Fe4ScSi2 [#58] by r2SCAN → net spin moment 0.00 Bohr magnetons per atom
Na2AgCeCl8 [P-1] by r2SCAN+rVV10 → net spin moment 0.00 Bohr magnetons per atom
Zr2CrIr2CuAl2 [P-4m2] by r2SCAN → net spin moment 0.38 Bohr magnetons per atom
Co3MnY2Ge4 [#115] by r2SCAN → net spin moment 0.00 Bohr magnetons per atom
NiYLa2 [#62] by r2SCAN → net spin moment 0.08 Bohr magnetons per atom
TaHfFeO6 [#102] by r2SCAN+U → net spin moment 0.00 Bohr magnetons per atom
Ta4PuO12 [#139] by r2SCAN → net spin moment 0.00 Bohr magnetons per atom
W5O11(PO4)2 [P21/c] by r2SCAN+U → net spin moment 0.08 Bohr magnetons per atom
Mn5FrTe8 [#12] by r2SCAN+rVV10 → net spin moment 1.43 Bohr magnetons per atom
Ba4Sr2Ca5 [Pbam] by r2SCAN → net spin moment 0.00 Bohr magnetons per atom
MnBaF5 [#15] by r2SCAN+U → net spin moment 0.00 Bohr magnetons per atom
Cr2EuRbO8 [#12] by r2SCAN → net spin moment 0.50 Bohr magnetons per atom
BiMnCrO6 [P42nm] by r2SCAN+U → net spin moment 0.00 Bohr magnetons per atom
Co4Gd3Ge13 [#223] by r2SCAN → net spin moment 0.00 Bohr magnetons per atom
Ti4Mg [#71] by r2SCAN → net spin moment 0.00 Bohr magnetons per atom
TiIn2CsI6 [#8] by r2SCAN+U+rVV10 → net spin moment 0.00 Bohr magnetons per atom
V2MnNa3Se6 [#12] by r2SCAN → net spin moment 0.67 Bohr magnetons per atom
Tl-2212 (Tl-2212) by r2SCAN+U → net spin moment 0.00 Bohr magnetons per atom
Eu2GeMoO8 [#82] by r2SCAN → net spin moment 1.00 Bohr magnetons per atom
PtRhFe2 [#65] by r2SCAN → net spin moment 0.00 Bohr magnetons per atom
RuMgBi2O6 [#14] by r2SCAN → net spin moment 0.00 Bohr magnetons per atom
Li4RhGeO6 [C2] by r2SCAN → net spin moment 0.00 Bohr magnetons per atom
Sc3MnRb3Te8 [#166] by r2SCAN+rVV10 → net spin moment 0.22 Bohr magnetons per atom
Ca6Al2N [I4/mmm] by r2SCAN → net spin moment 0.18 Bohr magnetons per atom